We ran RPBE on Ti-for-Co substitution at the Σ11 (113)[1-10] symmetric tilt grain boundary in cubic fluorite-type CoSi2 (0.94 nm² per solute atom) (remark: not checked against measurements; the solute relaxes over 1 Å off that site) and found that its segregation energy from its most stable form, off the lattice sites beside an empty Co site, in bulk CoSi2 (negative if bound) (most stable site) is -1.10 eV. When CoSi2(111) (Si-terminated)/WC-type TaN(0001) (N-terminated) CSL interface with Ti in place of Co (most open Co site substituted (one solute per 0.86 nm²), 7:12 commensurate cells, misorientation 10.9°, TaN strains -2.2% and -2.2%) is calculated with r2SCAN (remark: not checked against measurements; an idealized interface, with no sites tried inside the TaN; a lower structure may exist; the clean interface may be only metastable; the solute relaxes over 1 Å off that site), the segregation energy from its most stable form, off the lattice sites beside an empty Co site, in bulk CoSi2 (negative if bound) is -1.41 eV.